| Compound | System | Method | Remark | Theoretical mean energy of the minority-spin Ge p level in the gap above the valence band edge [eV] | Theoretical onset of the minority-spin Ge p-derived gap state above the VBM [eV] | Theoretical upper edge of the minority-spin Ge p in-gap level relative to the VBM [eV] | Filling fraction of the minority-spin Ge p state in the bandgap [%] | Ge weight of the minority-spin Ge p gap level [%] |
|---|---|---|---|---|---|---|---|---|
| InAlP2 in space group P-4m2 doped to 1.4×10²¹ cm⁻³ with Ge on the P sublattice (6.25% of sites) | ordered alloy, periodic array of neutral dopants, at the undoped r2SCAN lattice, no spin-orbit coupling | HSE06 on r²SCAN geometries | not checked against measurements; its carriers are neither clearly free nor bound; the valence band edge is ill-defined | 0.56 | 0.45 | 0.71 | 0.0 | 27 |